Calculated properties

InAl2P2As in Cm, (010) surface, 4.0 Å film | HSE06 | calculated bandgap energy 2.78 eV
rhombohedral Br₆CuLiRu in R3, No. 146 | LDA | calculated bandgap energy 0.00 eV
LaTa2Ru3 in P4/mmm | PBEsol | calculated bandgap energy 0.00 eV
CsAuTe in Pmma, (001) surface, 21.8 Å film | EV93 | calculated bandgap energy 1.62 eV
tetragonal Au₄Cu in I4/mmm, No. 139, (110) facet, t_film = 8.1 Å | r²SCAN+D4 | calculated bandgap energy 0.00 eV
Ga2BP3 in P3m1, (11-20) surface, 7.3 Å film | HISS | calculated bandgap energy 1.93 eV
orthorhombic SiWZr in Pnma, No. 62 | HSE06 | calculated bandgap energy 0.00 eV
hexagonal Cu₃MgZn₂ in P6₃/mmc, No. 194, (101̄0) facet, t_film = 3.6 Å | HSE03 | calculated bandgap energy 0.00 eV
Ni₃Ru₄, thin (100)-oriented layer, around 8 Å thick, {221} surface in the parent cubic setting, substitutional Ir on the outermost Ru sites | HISS | calculated bandgap energy 0.00 eV
tetragonal ordered Ba₁.₅Ca₀.₅Mg in P4/mmm, No. 123, (101) facet, t_film = 8.2 Å | HISS+SOC | calculated bandgap energy 0.00 eV
orthorhombic CrMoNb in Imma, No. 74 | HSE06 | calculated bandgap energy 0.00 eV
rhombohedral CuRh₃ in R3̄m, No. 166 | r²SCAN+SOC | calculated bandgap energy 0.00 eV
trigonal Co₃Ni₂Pt in P3m1, No. 156 | HSE06 | calculated bandgap energy 0.00 eV
Cu₄Ni, thin (110)-oriented layer, film thickness ~8 Å, {210}-oriented with respect to the parent cubic axes | vdW-DF-cx | calculated bandgap energy 0.00 eV
orthorhombic Cu₅GePt₂ in Pbam, No. 55, (100) facet, t_film = 7.9 Å | HSE06 | calculated bandgap energy 0.00 eV
MgSn2O3 in Pmm2, sheet, 2 layers | HSE06+D3 | calculated bandgap energy 2.01 eV
monoclinic Cu₂InPd₈ in C2/m, No. 12, (100) facet, t_film = 6.6 Å | r²SCAN | calculated bandgap energy 0.00 eV
orthorhombic MoNiSi in Pnma, No. 62, (010) facet, t_film = 9.0 Å | HSE06 | calculated bandgap energy 0.00 eV
alpha-FSY in P4/nmm, No. 129, (100) facet, t_film = 9.3 Å | HSE06 | calculated bandgap energy 2.98 eV
monoclinic Br₄Mo in C2/m, No. 12 | HSE06 | calculated bandgap energy 0.00 eV
trigonal La₂O₆U in P3̄m1, No. 164, (112̄0) facet, t_film = 3.9 Å | HISS+SOC | calculated bandgap energy 4.27 eV
orthorhombic Ni₂P₃V₄ in Amm2, No. 38, (010) facet, t_film = 20.9 Å | HSE06 | calculated bandgap energy 0.00 eV
TiTaNbRh in P4mm, (110) surface, 4.5 Å film | PBEsol | calculated bandgap energy 0.00 eV
Mo3RuGe4 in R3 | PBEsol | calculated bandgap energy 0.00 eV